With MACE-MPA-0 (machine-learned potential), we obtain for rhombohedral RbMg4P3 in R-3m a volume of 23.9 Å^3/atom.

Calculations on Pd8Sn2Bi in C2/m (+1.6% uniaxial strain along [100], other dimensions held) with HSE yield a theoretical VBM–CBM gap of 0.00 eV.

With r²SCAN, we obtain for ThCr2Si2-type LaCo2Si2 in I4/mmm an average DOS within approximately ±0.4 eV of the Fermi level of 0.669 states/eV per atom.

With r²SCAN, we obtain for trigonal Sn5SiGe6 in P3m1 (-3% isotropic strain within the (0001) plane) an average DOS within approximately ±0.4 eV of the Fermi level of 0.076 states/eV per atom, a strain energy of 23.12 meV per atom and an average in-plane stress (σxx + σyy)/2 (tensile > 0) of -4.559 GPa.

With rVV10, we obtain for triclinic C8H8O2Te2 in P-1 (-0.5% isotropic strain within the (001) plane) a theoretical VBM–CBM gap of 0.00 eV.

Calculations on monoclinic C12H14N2O2Se4 in P2_1/c with rVV10 (remark: without LO-TO splitting) yield a top zone-centre optical mode of 3031 1/cm.

With r2SCAN+D3(BJ), we obtain for triclinic C14H12N2S4 in P-1 (under 8 GPa pressure) a volume of 8.6 Å^3/atom.

In experiments on SnCl2 (Pnma), the formation enthalpy is -339.3 kJ/mol (298 K). Calculations on cotunnite-type SnCl2 in Pnma (started as Pnma) with rev-vdW-DF2 yield an E_form of -1.19 eV/atom.